Calculated properties

r2SCAN predicts that Fe3 O9 Sc1 Sr2 (space group P-3m1) has a DOS near E$_F$ (about ±0.4 eV) of 0.240 states/eV per atom, a spin polarization around the Fermi energy of -21.27 % and a maximum site-projected spin moment of 3.463 Bohr magnetons.
r2SCAN gives Ni4 O4 S1 Te3 (space group I4mm) (spins ferromagnetic) a DOS near E$_F$ (about ±0.4 eV) of 0.510 states/eV per atom, a spin polarization around the Fermi energy of -6.35 % and a maximum site-projected spin moment of 1.345 Bohr magnetons.
r2SCAN gives Fe1 Mo1 Ti3 V3 (space group R-3) a DOS near E$_F$ (about ±0.4 eV) of 1.133 states/eV per atom.
WC predicts that AgCuHgGeSe4 (space group Ama2) (+2.4% uniaxial strain along [100]) has a DOS near E$_F$ (about ±0.4 eV) of 0.429 states/eV per atom.
r2SCAN predicts that Cu2 Fe1 Mg1 N1 (space group P4/mmm) has a DOS near E$_F$ (about ±0.4 eV) of 0.429 states/eV per atom.
HSE06 gives C2 P2 Ti3 V1 (space group P-3m1) a DOS near E$_F$ (about ±0.4 eV) of 0.325 states/eV per atom.
r²SCAN+D4 gives Li1 Se2 (space group Pa-3) a DOS near E$_F$ (about ±0.4 eV) of 0.848 states/eV per atom.
MVS predicts that Hg1 Pt4 Zn3 Zr8 (space group Immm) has a DOS near E$_F$ (about ±0.4 eV) of 0.927 states/eV per atom.
PBEsol gives Ce1 Cu1 Hf2 N4 (space group Cmcm) (+2.4% biaxial strain in the (001) plane) a DOS near E$_F$ (about ±0.4 eV) of 0.934 states/eV per atom, a spin polarization around the Fermi energy of 44.23 %, a maximum site-projected spin moment of 0.407 Bohr magnetons, a strain energy of 20.70 meV atom⁻¹ and a half-trace of the in-plane stress tensor (compression negative) of 10.97 GPa.
r2SCAN predicts that N1 O1 Ti10 (space group P-1) (+2% uniaxial strain along [001], other dimensions held) has a DOS near E$_F$ (about ±0.4 eV) of 0.795 states/eV per atom, a strain energy of 4.716 meV atom⁻¹ and a uniaxial stress σ (positive in tension) of 4.835 GPa.
optB88-vdW predicts that FeIr2Zn (space group P4/mmm) (+3% biaxial strain in the (001) plane) has a DOS near E$_F$ (about ±0.4 eV) of 0.830 states/eV per atom and a maximum site-projected spin moment of 2.575 Bohr magnetons.
HSE06 predicts that C6 Hf1 Mo2 V4 Zr1 (space group Pm) (on the lattice of HfZrTa4Mo2C6) has a DOS near E$_F$ (about ±0.4 eV) of 0.348 states/eV per atom.